Computed values

- YMg₂As₂ [P3̄m1, trigonal]: DFT-PBEsol density of states within about 0.2 eV of the Fermi energy 0.337 states/eV per atom, modulus of rigidity (Hill average) 38.88 GPa, Young's modulus (Voigt–Reuss–Hill average) 98.14 GPa, second-order elastic constant C11 112.0 GPa, second-order elastic constant C12 48.83 GPa, second-order elastic constant C13 46.85 GPa
- Ru₂TaMg [P4/mmm, tetragonal]: DFT-r2SCAN density of states within about 0.2 eV of the Fermi energy 0.520 states/eV per atom, mean Fermi velocity ⟨v_F⟩ 4.902 10⁵ m/s
- ZnCoHf₂Ge₂ [P3m1, trigonal]: r2SCAN+rVV10 density of states within about 0.2 eV of the Fermi energy 0.528 states/eV per atom
- ordered Hf₀.₅Ti₀.₅Se₂ [P2/m, monoclinic], +1% biaxial strain parallel to (100): DFT (LDA) density of states within about 0.2 eV of the Fermi energy 0.259 states/eV per atom, strain energy per atom 1.702 meV per atom, average in-plane normal stress (+ tensile, − compressive) 1.364 GPa
- Sn₄NiIr [P4/mmm, tetragonal]: DFT-HSE06 density of states within about 0.2 eV of the Fermi energy 0.270 states/eV per atom
- CoFeWSi [F4̄3m, cubic], at the lattice parameters of NbFeCoSi: BEEF-vdW density of states within about 0.2 eV of the Fermi energy 0.811 states/eV per atom, mean Fermi velocity ⟨v_F⟩ 2.728 10⁵ m/s, spin polarization near E_F 13.87 %, maximum local spin moment 1.398 Bohr magnetons
- RhMoZrHf [P4mm, tetragonal], at p = 3 GPa: mBEEF density of states within about 0.2 eV of the Fermi energy 0.805 states/eV per atom, mean Fermi velocity ⟨v_F⟩ 3.417 10⁵ m/s
- Pt3Ag2Cu [P-3m1], +2% uniaxial strain along [11-20]: OFR2 density of states within about 0.2 eV of the Fermi energy 0.434 states/eV per atom